Simulation summary

Calculations on the (112) surface of TiW2Re (space group Immm) with r2SCAN (remark: on (112), C next to Re and W, O to Ti and W) yield an adsorption energy ΔE$_{ads}$ of CO dissociated into neighboring fragments, calculated with r2SCAN of -3.70 eV.